[r²SCAN] Ga dangling bond (backed by three N) after H addition, near the Si3N4/GaN(1-100) interface, 0.6 angstroms inside the GaN from interface 1 (remark: one site in one model; this method missed its lab check): Ga-H bond length, charge state 0 = 1.530 Å, harmonic Ga-H stretch wavenumber, charge state 0 = 2063 cm⁻¹, anharmonic Ga-H stretch wavenumber, charge state 0 = 2002 cm⁻¹, harmonic Ga-D stretching-mode wavenumber in the 0 charge state = 1470 cm⁻¹, anharmonic Ga-deuterium stretching vibrational frequency in the 0 charge state = 1439 cm⁻¹